lone F ad-atom on Ni(100) | transition-state theory on RPBE (remark: the same calculation in r2SCAN+rVV10 missed its lab check on barriers; only a scale, as the barrier is under 3 kT) | per-path rate constant for hopping in the lowest-barrier direction at 400 °C 4.6e+11 s⁻¹
gas-phase fragmentation reaction [Cr(CO)4(OH2)]⁺ → [CO]⁺ + Cr(CO)3(OH2) | ωB97M-V//ωB97X-D3(BJ) (remark: not checked against measurements; far from the other functionals; the double hybrid and the other functionals disagree; a ground state's spin is unsure) | reaction energy for dissociation at 0 K 9.12 eV
polar o-ZrO2 with 12.5% of the cations replaced by Sc and 3.12% of the O sites left vacant as compensation, coherent with the (001) plane of the polar phase at 0% biaxial strain, in its own most stable orientation, one SQS supercell (Zr28Sc4O62) | r²SCAN+rVV10 (remark: not checked against measurements) | shortest pseudocubic lattice parameter 5.064 Å | bpc (apc ≤ bpc ≤ cpc) 5.103 Å | maximum pseudocubic lattice parameter 5.232 Å
ordered Hf0.5Zr0.5O2 in Pc, No. 7, complex of a tungsten atom occupying a hafnium lattice site and an aluminum atom occupying a zirconium lattice site, polar orthorhombic phase, Hf and Zr in alternate (001) planes, charge 0, spin 1/2, about C1 symmetry, nucleus: W with 7 O at 1.91 to 2.25 Å, part of the defect and with the most spin | HSE06 hybrid DFT | net spin within the atom's Voronoi cell 0.753 electrons | integrated s spin density inside the atomic PAW sphere 0.040 electrons | local p-channel spin population (PAW-sphere projection) 0.004 electrons | Nd↑ − Nd↓ in the atom's PAW sphere 0.730 electrons